Calculated properties

Crystal, Symmetry, System, Method, Density of electronic states g(E) within roughly 0.4 eV on either side of the Fermi level [states/eV per atom]
ordered Hf0.2Ti0.8Se2, P-3m1, +1.5% uniaxial strain along [1-100], optB88-vdW, 0.284